DFT results

Sn3Se4Te2 [P-6m2]; DFT-LDA; theoretical bandgap energy: 0.00 eV